DFT results

Q: What does GFN1-xTB (tight binding) give for InGaAlP3 (P3m1)?
A: The average volume per atom is 23.2 A^3/atom.